PET-OMAD-S+D3(BJ) (machine-learned potential) run on Nb3TeI7 [P3m1], +1.6% uniaxial strain along [11-20], other dimensions held finished: strain energy = 2.072 meV per atom, uniaxial stress (tension positive) = 1.395 GPa
r2SCAN run on MgLa3Fe [Pm-3m] finished: volume = 30 A^3/atom